Computed values

compound  case  theory  remark  result
gaseous TaCl(OH)4  -  PBE0-D3(BJ)  -  Ta-Cl distance (centre to ligand) 2.396 Å; shortest Ta-O distance (centre to ligand) 1.887 Å; longest Ta-O distance (centre to ligand) 1.898 Å; intrinsic atomic orbital charge on the central Ta 1.83 e; Bader charge on the central Ta 2.98 e
gaseous TaCl(OEt)⁻  triplet, anion of: chloro(ethoxo)tantalum  ωB97X-D3(BJ)  a ground state's spin is unsure  Ta-Cl distance 2.380 Å; Ta-O distance 1.891 Å; Cl-Ta-O angle 179 degrees
reactant complex (RC) of the silylation Ta(CH3)3Cl2(g) + Si2H6(g) → Ta(SiH3)(CH3)3Cl(g) + SiH3Cl(g)  singlet state  ωB97X-D3(BJ)  -  Ta-Cl distance (bond that the reaction breaks) 2.33 Å; Ta-Cl Mayer bond order (bond that the reaction breaks) 1.11; Si-Si distance (bond that the reaction breaks) 2.33 Å; Si-Si Mayer bond order (bond that the reaction breaks) 0.94; Ta-Si distance (bond that the reaction forms) 4.36 Å; Ta-Si Mayer bond order (bond that the reaction forms) 0.03
product complex (PC) for the ligand exchange TaCl5(g) + Al(CH3)3(g) → Ta(CH3)Cl4(g) + Al(CH3)2Cl(g)  singlet state  ωB97X-D3(BJ)  -  Ta-Cl distance (bond that the reaction breaks) 2.59 Å; Ta-Cl Mayer bond order (bond that the reaction breaks) 0.52; Al-C distance (bond that the reaction breaks) 5.08 Å; Al-C Mayer bond order (bond that the reaction breaks) 0.00; Ta-C distance (bond that the reaction forms) 2.13 Å; Ta-C Mayer bond order (bond that the reaction forms) 1.14
gaseous TaClBr3⁺  singlet, cation of: tribromochlorotantalum  ωB97X-D3(BJ)  -  Ta-Cl distance 2.205 Å; Ta-Br distance (center to ligand) 2.342 Å; Br-Ta-Br angle 109 degrees; smallest Br-Ta-Cl angle 109 degrees; largest Br-Ta-Cl angle 110 degrees
transition state for the gas-phase ligand-exchange reaction TaCl5 + Al(C2H5)3 → Ta(C2H5)Cl4 + Al(C2H5)2Cl  singlet pathway, elementary step 2 of 2  ωB97X-D3(BJ)  -  Ta-Cl distance (bond that the reaction breaks) 2.70 Å; Ta-Cl Mayer bond order (bond that the reaction breaks) 0.41; Al-C distance (bond that the reaction breaks) 2.86 Å; Al-C Mayer bond order (bond that the reaction breaks) 0.11; Ta-C distance (bond that the reaction forms) 2.21 Å; Ta-C Mayer bond order (bond that the reaction forms) 0.97
gaseous TaCl2Br2⁺  singlet, cation of: dibromodichlorotantalum  ωB97X-D3(BJ)  -  Ta-Cl distance (center to ligand) 2.204 Å; Ta-Br distance (center to ligand) 2.342 Å; Br-Ta-Br angle 109 degrees; smallest Br-Ta-Cl angle 109 degrees; largest Br-Ta-Cl angle 110 degrees; Cl-Ta-Cl angle 110 degrees
gaseous TaCl3Br⁻  triplet, anion of: bromotrichlorotantalum  ωB97X-D3(BJ)  a ground state's spin is unsure  Ta-Cl distance (center to ligand) 2.370 Å; Ta-Br distance 2.520 Å; smallest Br-Ta-Cl angle 107 degrees; largest Br-Ta-Cl angle 111 degrees; smallest Cl-Ta-Cl angle 109 degrees; largest Cl-Ta-Cl angle 111 degrees
gas-phase adduct of TaCl5 with HCOOH preceding protonolysis to Ta(HCOO)Cl4 and HCl  singlet state  ωB97X-D3(BJ)  -  Ta-Cl distance (bond that the reaction breaks) 2.41 Å; Ta-Cl Mayer bond order (bond that the reaction breaks) 0.89; H-O distance (bond that the reaction breaks) 1.00 Å; H-O Mayer bond order (bond that the reaction breaks) 0.87; Ta-O distance (bond that the reaction forms) 2.22 Å; Ta-O Mayer bond order (bond that the reaction forms) 0.40
gaseous TaClBr2  name: dibromochlorotantalum  ωB97X-D3(BJ)  a ground state's spin is unsure  Ta-Cl distance 2.266 Å; Ta-Br distance (center to ligand) 2.430 Å; Br-Ta-Br angle 111 degrees; smallest Br-Ta-Cl angle 124 degrees; largest Br-Ta-Cl angle 125 degrees
gas-phase ligand-exchange reaction TaBr5 + SiCl4 → TaBr4Cl + SiBrCl3  -  ωB97X-D3(BJ)  -  Ta-Cl distance (new bond in the first product) 2.31 Å; Ta-Cl Mayer bond order (new bond in the first product) 1.17; Hirshfeld charge on the Ta in the first product 0.50 e; Si-Br distance (new bond in the second product) 2.18 Å; Si-Br Mayer bond order (new bond in the second product) 1.25; Hirshfeld charge on the Si in the second product 0.32 e
gas-phase ligand-exchange reaction TaCl5 + Si2H6 → TaHCl4 + SiH3SiH2Cl  -  ωB97X-D3(BJ)  -  Ta-Cl distance (reacting bond in the first reactant) 2.27 Å; Ta-Cl Mayer bond order (reacting bond in the first reactant) 1.22; Hirshfeld charge on the Ta in the first reactant 0.61 e; Si-H distance (reacting bond in the second reactant) 1.49 Å; Si-H Mayer bond order (reacting bond in the second reactant) 0.95; Hirshfeld charge on the Si at the reaction site in the second reactant 0.2 e
transition state for the gas-phase abstraction reaction TaCl5 + CH3 → TaCl4 + CH3Cl  doublet-state reaction  ωB97X-D3(BJ)  -  Ta-Cl distance (breaking bond) 2.34 Å; Ta-Cl Mayer bond order (breaking bond) 1.01; C-Cl distance (forming bond) 2.31 Å; C-Cl Mayer bond order (forming bond) 0.33
gaseous TaCl3(OtBu)⁻  singlet, anion of: (tert-butoxo)trichlorotantalum  ωB97X-D3(BJ)  -  Ta-Cl distance (center to ligand) 2.387 Å; Ta-O distance 1.865 Å; smallest Cl-Ta-Cl angle 89 degrees; largest Cl-Ta-Cl angle 177 degrees; smallest Cl-Ta-O angle 90 degrees; largest Cl-Ta-O angle 175 degrees
the gas-phase silylation Ta(CH3)3Cl2 + Si2H6 → Ta(SiH3)(CH3)3Cl + SiH3Cl  -  ωB97X-D3(BJ)  -  Ta-Cl distance (reacting bond in the first reactant) 2.33 Å; Ta-Cl Mayer bond order (reacting bond in the first reactant) 1.11; Hirshfeld charge on the Ta in the first reactant 0.68 e; Si-Si distance (reacting bond in the second reactant) 2.33 Å; Si-Si Mayer bond order (reacting bond in the second reactant) 0.95; Hirshfeld charge on the Si at the reaction site in the second reactant 0.2 e
gaseous TaCl3(OiPr)  name: trichloro(isopropoxo)tantalum  ωB97X-D3(BJ)  -  Ta-Cl distance (center to ligand) 2.302 Å; Ta-O distance 1.847 Å; smallest Cl-Ta-Cl angle 100 degrees; largest Cl-Ta-Cl angle 127 degrees; smallest Cl-Ta-O angle 101 degrees; largest Cl-Ta-O angle 129 degrees
product complex (PC) for the ligand exchange Ta(CH3)3Cl2(g) + Al(CH3)3(g) → Ta(CH3)4Cl(g) + Al(CH3)2Cl(g)  singlet state  ωB97X-D3(BJ)  -  Ta-Cl distance (bond that the reaction breaks) 2.61 Å; Ta-Cl Mayer bond order (bond that the reaction breaks) 0.48; Al-C distance (bond that the reaction breaks) 3.82 Å; Al-C Mayer bond order (bond that the reaction breaks) 0.00; Ta-C distance (bond that the reaction forms) 2.17 Å; Ta-C Mayer bond order (bond that the reaction forms) 1.14
the reactant complex of the gas-phase ligand exchange Ta(CH3)3Cl2 + Si2H6 → TaH(CH3)3Cl + SiH3SiH2Cl  singlet  ωB97X-D3(BJ)  -  Ta-Cl distance (bond that the reaction breaks) 2.33 Å; Ta-Cl Mayer bond order (bond that the reaction breaks) 1.11; Si-H distance (bond that the reaction breaks) 1.49 Å; Si-H Mayer bond order (bond that the reaction breaks) 0.91; Ta-H distance (bond that the reaction forms) 3.15 Å; Ta-H Mayer bond order (bond that the reaction forms) 0.05
the reactant complex of the gas-phase insertion TaCl5 + SiH2 → Ta(SiH2Cl)Cl4  singlet  ωB97X-D3(BJ)  -  Ta-Cl distance (bond that the reaction breaks) 2.49 Å; Ta-Cl Mayer bond order (bond that the reaction breaks) 0.60; Ta-Si distance (bond that the reaction forms) 3.14 Å; Ta-Si Mayer bond order (bond that the reaction forms) 0.25; Si-Cl distance (bond that the reaction forms) 2.29 Å; Si-Cl Mayer bond order (bond that the reaction forms) 0.68
transition state of the gas-phase ligand exchange TaCl5 + Al(N(CH3)2)3 → Ta(N(CH3)2)Cl4 + Al(N(CH3)2)2Cl  singlet pathway, elementary step 2 of 2  ωB97X-D3(BJ)  -  Ta-Cl distance (bond that the reaction breaks) 2.52 Å; Ta-Cl Mayer bond order (bond that the reaction breaks) 0.64; Al-N distance (bond that the reaction breaks) 2.26 Å; Al-N Mayer bond order (bond that the reaction breaks) 0.41; Ta-N distance (bond that the reaction forms) 2.07 Å; Ta-N Mayer bond order (bond that the reaction forms) 0.85
reaction TaCl5(g) + SiH2Cl2(g) → Ta(SiHCl2)Cl4(g) + HCl(g)  -  ωB97X-D3(BJ)  -  Ta-Cl distance (reacting bond in the first reactant) 2.27 Å; Ta-Cl Mayer bond order (reacting bond in the first reactant) 1.22; Hirshfeld charge on the Ta in the first reactant 0.61 e; H-Si distance (reacting bond in the second reactant) 1.47 Å; H-Si Mayer bond order (reacting bond in the second reactant) 0.94
gas-phase ligand-exchange reaction TaCl5 + BH3 → TaHCl4 + BH2Cl  -  ωB97X-D3(BJ)  -  Ta-Cl distance (reacting bond in the first reactant) 2.27 Å; Ta-Cl Mayer bond order (reacting bond in the first reactant) 1.22; Hirshfeld charge on the Ta in the first reactant 0.61 e; B-H distance (reacting bond in the second reactant) 1.20 Å; B-H Mayer bond order (reacting bond in the second reactant) 0.98; Hirshfeld charge on the B in the second reactant 0.18 e